First-principles data

[PBEsol ΔSCF on r2SCAN+rVV10 geometries] uncovered (111) face of rhodium, surface Rh atom (bonded to 9 Rh, and to W of the adsorbate; 0.1 Å above the adsorbate-free surface's top heavy atom) beside intact adsorbed WF6, adsorbed at a surface density of 1.01 × 10¹⁴ per cm² (remark: its lab check passed, but had no case like this): Rh 3d5/2 XPS peak position on a Fermi-referenced binding-energy scale calibrated with one measured line = 307.19 eV, Rh 3d5/2 binding energy shift relative to the substrate peak = -0.03 eV